Simulation summary

Crystal	Symmetry	System	Functional	Remark	Result
GaN	-	(Sn_Ga–Fᵢ) defect complex, charge +1, spin 1/2, about C1 symmetry, nucleus: Ga with 4 N at 1.89 to 1.95 Å, 1.89 Å from the atom with the most spin	DD-PBE0 on HSE06 geometries	-	⁶⁹Ga quadrupole coupling constant 18.6 MHz; net unpaired spin inside the atomic Voronoi polyhedron -0.003 electrons
monoclinic Ga₂O₃	-	vanadium on the Ga site, charge +1, spin 1/2, on the Ga site with 6 O at a mean 2.00 Å, about Cs symmetry, nucleus: Ga with 6 O at 1.93 to 2.08 Å, 3.07 Å from the atom with the most spin, mean of 2 alike	HSE06	-	⁶⁹Ga quadrupole coupling constant 15.3 MHz; EFG asymmetry parameter η 0.33; net unpaired spin inside the atomic Voronoi polyhedron 0.006 electrons; atomic s spin population ρs (PAW sphere) 0.004 electrons; Np↑ − Np↓ in the atom's PAW sphere 0.003 electrons; d-projected spin magnetization within the atom's PAW sphere 0.001 electrons
HfZrO₄	No. 7	(Ga_Hf–Ga_Hf) defect complex, polar orthorhombic phase, Hf and Zr in alternate (001) planes, charge -1, spin 1/2, about C1 symmetry, nucleus: Ga with 4 O at 1.90 to 1.97 Å, part of the defect, 2.7 Å from the atom with the most spin	DD-PBE0 on HSE06 geometries	this charge is never the stable one	⁶⁹Ga quadrupole coupling constant 23.4 MHz; net unpaired spin inside the atomic Voronoi polyhedron -0.001 electrons
ZnO	-	(Ga_Zn–N_O) defect complex, charge +1, spin 1/2, about Cs symmetry, nucleus: Ga with 3 O at 1.87 to 1.88 Å and 1 N at 1.89 Å, part of the defect, 1.89 Å from the atom with the most spin	PBEsol on HSE06 geometries	-	⁶⁹Ga quadrupole coupling constant -19.0 MHz; net unpaired spin inside the atomic Voronoi polyhedron 0.001 electrons